A two-dimensional structure of Bi3SbO2S4 was studied in r²SCAN, where its mixing enthalpy ΔH_mix with respect to Sb2OS2 and Bi2OS2 in the same 2D structure equals -23.09 meV per atom.
A two-dimensional structure of BiSb3O2S4 was studied in SevenNet-l3i5 (machine-learned potential), where its mixing enthalpy ΔH_mix with respect to Sb2OS2 and Bi2OS2 in the same 2D structure equals 17.46 meV per atom.